Calculated properties

According to rev-vdW-DF2//r²SCAN+rVV10, the etch step (*O)SiF3 + ClF3(g) → *OClF2 + SiF4(g) (ClF3 breaking the last Si-O back bond; once the site has reacted with 1 HF) on amorphous SiO2 with 4.1 F per nm² (at the Si that starts bonded to F at 1.56, F at 1.57, F at 1.57 and O at 1.61 Å, whose 1.61 Å bond breaks, 1.45 nm² cell) (remark: not checked against measurements; a better way to the gas may need less; one patch of a glass that a learned potential made; one site of one small amorphous model; other bonds change too; the surface is metastable, as it has a lower form) has an energy required to desorb the volatile reaction product of 0.31 eV.

At the RPBE//r²SCAN+rVV10 level, the etch step (*Si)SiI3 + I(g) → *Si• + SiI4(g) (I• breaking the last Si-Si back bond) on Si(111) capped by a monolayer of H, one on each topmost Si (lateral cell area of 1.15 nm²) (remark: not checked against measurements; its electronic state is in doubt) shows an energy of the desorbed gaseous product relative to its adsorbed state of -0.32 eV.

At the rev-vdW-DF2//r²SCAN+rVV10 level, the etch step *HfCl2 + *O + HF(g) + HF(g) → *HfCl2-F + *O-H + HF(g) (HF splitting its H-F bond over HfCl2 and O, with a second HF as the proton's relay) on chlorinated monoclinic HfO2(-111), with 2.3 terminal Cl and 6.9 bridging Cl per nm² (at a site where one Hf atom starts bonded to O at 1.98, O at 2.03, O at 2.06, O at 2.17, O at 2.31, Cl at 2.42, Cl at 2.73 Å, 1.31 nm² cell) (remark: not checked against measurements; a better way to the gas may need less; includes the strain of a crowded layer) shows an energy of the desorbed gaseous product relative to its adsorbed state of 0.62 eV.

At the r²SCAN+rVV10 level, the reaction H* + H* → H2(g) (recombinative desorption) at neighbouring atoms of two dimers in one row (Si-H and Si-H) on otherwise clean Si0.5Ge0.5(001)-2×1, strained to the lattice of Si (−2.0%) (2.36 nm² cell) (remark: not checked against measurements; includes a rearrangement after desorption; one random arrangement of the alloy) shows an energy needed to release the adsorbed product into the gas phase of -0.07 eV.